Simulation summary

With DFT-r2SCAN, we obtain for the (001) surface plane of Y3Ru2Ga9 [Immm, #71] an E_surf of 1.24 J m⁻².
Calculations on HfZrC [Imma, #74] (spin-orbit: if heavy) with Eliashberg theory (on r²SCAN's linear response, with PBEsol's spin-orbit correction) yield a superconducting critical temperature T_c (isotropic Migdal–Eliashberg, r2SCAN, with any spin–orbit coupling correction) of 0.0 K, a T_c (anisotropic Eliashberg, r2SCAN, any SOC correction included) of 0.0 K, an electron-phonon coupling constant λ of 0.18, an Allen–Dynes logarithmic average frequency of 23.3 meV, a Sommerfeld coefficient γ (r2SCAN, SOC-corrected where applicable) of 2.74 mJ/(mol K²) and a r2SCAN λ⟨ω²⟩ with spin-orbit correction where applied of 244 meV².
Calculations on La3ScSe6 [R-3, #148] with r²SCAN+rVV10 yield a bulk modulus B of 54 GPa.
Calculations on La4Ga6O15 [Ima2] with r²SCAN, for one domain at 0 K yield an abs(d_33) of 0.0 pC/N.
Calculations on ZrSeS2 [P21/m, #11] with r²SCAN+rVV10 yield a bulk modulus B of 39 GPa.
With DFT-r2SCAN, we obtain for Hf3N [P6322, #182] a shear elastic modulus of 86 GPa and an E of 219 GPa.
Calculations on Sr4CaSi3 [I4/mcm, #140] with DFT-r2SCAN yield a ΔE_f of -0.51 eV per atom.
With DFT-HSE06, we obtain for LiCaAs [Pnma] a phonon thermal conductivity in the direction of highest conductivity at room temperature from HSE06 Boltzmann transport calculations of 6.24 W/mK.